GeSc2SeTe3 (R3m); DFT-LDA; cell volume per atom: 26 Å³/atom